DFT results

## monoclinic C<sub>14</sub>F<sub>8</sub>S<sub>4</sub>(10-2) surface [#14]
r²SCAN+D4 results
surface energy: 0.1 J m-2

## tetragonal Se<sub>4</sub>TeZn<sub>5</sub>(120) surface [#82]
r²SCAN+rVV10 results
surface energy: 0.5 J m-2

## CaNi2GeSb [I4mm], (001) surface, no spin
r2SCAN meta-GGA results
surface energy: 0.9 J m-2

## Hf2NiAs [P21/m], (012) surface, no spin
r2SCAN meta-GGA results
surface energy: 1.6 J m-2

## hexagonal GeNNa(11-21) surface [#186]
r2SCAN meta-GGA results
remark: may be polar
surface energy: 0.9 J m-2

## SrCaAl4O8 [Imm2], (310) surface
r2SCAN meta-GGA results
surface energy: 1.5 J m-2

## nickelskutterudite (NiAs3) [Im-3], (110) surface, no spin
r2SCAN meta-GGA results
surface energy: 0.7 J m-2

## tetragonal AsCuGeHf(113) surface [#129]
r2SCAN meta-GGA results
surface energy: 1.4 J m-2

## tetragonal CuNi<sub>3</sub>(110) surface [#139]
r2SCAN meta-GGA results
surface energy: 2.4 J m-2

## tetragonal RuY<sub>2</sub>(211) surface [#140]
r2SCAN meta-GGA results
surface energy: 0.9 J m-2

## monoclinic Au<sub>2</sub>MgS<sub>4</sub>Sn(100) surface [#3]
r2SCAN meta-GGA results
remark: perhaps lowered by a distortion
surface energy: 0.2 J m-2

## rhombohedral Gd<sub>3</sub>InO<sub>6</sub>(21-34) surface [#148]
r2SCAN meta-GGA results
surface energy: 1.2 J m-2

## tetragonal B<sub>2</sub>Fe<sub>3</sub>(301) surface [#127]
r2SCAN meta-GGA results
surface energy: 2.8 J m-2

## rhombohedral CoFe<sub>6</sub>(01-18) surface [#166]
r2SCAN meta-GGA results
surface energy: 2.7 J m-2

## monoclinic Bi<sub>2</sub>O<sub>10</sub>S<sub>3</sub>(31-1) surface [#15]
r2SCAN meta-GGA results
surface energy: 0.2 J m-2

## B2 cobalt aluminide(111) surface
r2SCAN meta-GGA results
surface energy: 2.6 J m-2

## orthorhombic NaO<sub>3</sub>PbRb(201) surface [#63]
r²SCAN+rVV10 results
surface energy: 0.7 J m-2

## MnCo2Ga4 [P4/mmm], (100) surface
r2SCAN meta-GGA results
surface energy: 1.5 J m-2

## tetragonal Co<sub>2</sub>B (dicobalt boride) [#140], (312)-oriented surface
r2SCAN meta-GGA results
surface energy: 2.8 J m-2

## trigonal Ba<sub>3</sub>O<sub>6</sub>Sn<sub>2</sub>Sr(0001) surface [#164]
r2SCAN meta-GGA results
remark: may be polar
surface energy: 1.0 J m-2

## tetragonal Pd<sub>2</sub>ScSi<sub>2</sub>(103) surface [#139]
r2SCAN meta-GGA results
surface energy: 1.4 J m-2

## beta-potassium silanide(110) surface
r2SCAN meta-GGA results
surface energy: 0.2 J m-2

## monoclinic AlN<sub>3</sub>SiSr(001) surface [#4]
r2SCAN meta-GGA results
surface energy: 1.4 J m-2

## Li2CaI4 [Cmmm], (110) surface
r²SCAN+rVV10 results
remark: may be polar
surface energy: 0.5 J m-2